| Crystal | Case | Method | Remark | Result |
|---|---|---|---|---|
| amorphous SiO2 with 4.1 OH per nm² | reaction [C4H9O3P]H* + RuCp2 → [C4H9O3P]Ru(C5H5)* + CpH (RuCp2 = bis(cyclopentadienyl)ruthenium) at a full inhibitor layer of butylphosphonic acid (bound by BuPO3H2 + OH* → PC4H10O3* + H2O; 3.4 per nm²), less one molecule per cell,, 1.45 nm² cell, gas at 10 Pa | transition-state theory on rev-vdW-DF2//r2SCAN+rVV10 | not checked against measurements; one patch of a glass that a learned potential made; the slab has a lower form; with estimated vibrations | log10 of the net turnover frequency in s⁻¹ at 150 °C, neglecting competing reactions -16.5; log10 of the net turnover frequency in s⁻¹ at 250 °C, neglecting competing reactions -13.5; log10 of the net turnover frequency in s⁻¹ at 350 °C, neglecting competing reactions -11.5 |
| NH2/NH-terminated amorphous Si3N4 (4.3 NH2/nm², 4.3 NH/nm²) | reaction [C6H4N3]* + Ru(EtCp)2 → EtCp* + [C6H4N3]Ru(EtCp) (Ru(EtCp)2 = bis(ethylcyclopentadienyl)ruthenium) at a full inhibitor layer of benzotriazole (bound by benzotriazole + NH2* → C6H4N3* + NH3; 3.4 per nm²), cell footprint 1.16 nm², gas pressure set to 10 Pa | transition-state theory on optB88-vdW//r2SCAN+rVV10 | not checked against measurements; from a constrained structure, not a true saddle; its edge-sharing tetrahedra may be unusually reactive; one patch of a glass that a learned potential made; the final products' energy is unknown; the slab has a lower form; with estimated vibrations | log10 of the net turnover frequency in s⁻¹ at 150 °C, neglecting competing reactions -90.1; log10 of the net turnover frequency in s⁻¹ at 250 °C, neglecting competing reactions -73.2; log10 of the net turnover frequency in s⁻¹ at 350 °C, neglecting competing reactions -61.7 |
| bare W(110) | reaction Mo(CO)6 → Mo(CO)5* + CO* at a full inhibitor layer of N,N-dimethylaniline (bound by PhNMe2 → C8H10N* + ½ H2; 2.0 per nm²), less one molecule per cell,, 1.48 nm² cell, gas at 10 Pa | transition-state theory on r2SCAN+rVV10 | not checked against measurements; from a constrained structure, not a true saddle; other bonds change too; the product can fall back, so it assumes a further step that takes 1 s; with estimated vibrations | log10 of the net turnover frequency in s⁻¹ at 150 °C, neglecting competing reactions 2.1; log10 of the net turnover frequency in s⁻¹ at 250 °C, neglecting competing reactions 1.7; log10 of the net turnover frequency in s⁻¹ at 350 °C, neglecting competing reactions 1.5 |
| a-Al2O3 (7.2 OH/nm²) | reaction MoCl5 → MoCl4* + Cl* at a full inhibitor layer of ethanethiol (bound by EtSH + OH* → C2H5S* + H2O; 4.5 per nm²), cell footprint 1.11 nm², gas pressure set to 10 Pa | transition-state theory on r2SCAN+rVV10 | not checked against measurements; a surface atom is drawn up, over an unknown barrier; from a constrained structure, not a true saddle; one patch of a glass that a learned potential made; the product can fall back, so it assumes a further step that takes 1 s; the slab has a lower form; with estimated vibrations | log10 of the net turnover frequency in s⁻¹ at 250 °C, neglecting competing reactions -13.6; log10 of the net turnover frequency in s⁻¹ at 400 °C, neglecting competing reactions -11.9; log10 of the net turnover frequency in s⁻¹ at 550 °C, neglecting competing reactions -12.2 |
| bare Ru(0001) | reaction Ru(tmm)(CO)3 → C7H5O3Ru* + H* (by C-H scission; Ru(tmm)(CO)3 = tricarbonyl(trimethylenemethane)ruthenium) at a full inhibitor layer of C6H6 (bound by C6H6 → C6H6*; 2.5 per nm²), 1.57 nm² cell, gas at 10 Pa | transition-state theory on optB88-vdW//r2SCAN+rVV10 | not checked against measurements; an inhibitor lifts off the surface, over an unknown barrier; from a constrained structure, not a true saddle; includes a rearrangement of the surface; the inhibitors move aside, over an unknown barrier; the top may be a constrained point on the way into the layer; with estimated vibrations | log10 of the net turnover frequency in s⁻¹ at 150 °C, neglecting competing reactions -6.1; log10 of the net turnover frequency in s⁻¹ at 250 °C, neglecting competing reactions -5.2; log10 of the net turnover frequency in s⁻¹ at 350 °C, neglecting competing reactions -4.6 |
| a-HfO2 (6.7 OH/nm²) | reaction Hf(NMe2)4 → HfC8H24N4(H)* (in which the surface's O-H bond parts, with what it took from the surface in brackets; Hf(NMe2)4 = tetrakis(dimethylamido)hafnium) at a full inhibitor layer of 1,2,4-triazole (bound by triazole + OH* → C2H2N3* + H2O; 4.2 per nm²), cell footprint 1.19 nm², gas pressure set to 10 Pa | transition-state theory on ωB97M-V//r2SCAN+rVV10 | not checked against measurements; one patch of a glass that a learned potential made; the product can fall back, so it assumes a further step that takes 1 s; with estimated vibrations | log10 of the net turnover frequency in s⁻¹ at 150 °C, neglecting competing reactions 3.8; log10 of the net turnover frequency in s⁻¹ at 250 °C, neglecting competing reactions -0.6; log10 of the net turnover frequency in s⁻¹ at 350 °C, neglecting competing reactions -3.9 |